DFT results

Crystal; Space group; Case; Method; Remark; Phonon thermal conductivity at 300 K with the defect's mass mismatch but unchanged force constants [W/(m K)]
3C-SiC; F-43m; Sn on C's site, charge +3, 3 unpaired electrons, no free-carrier scattering, 1e20 defects/cm³; r2SCAN + T-matrix and Boltzmann transport; "this method missed its lab check on dopants that give free carriers; leaves out scattering by the defect's spin or reorientation; may not be converged in the phonon mesh"; 195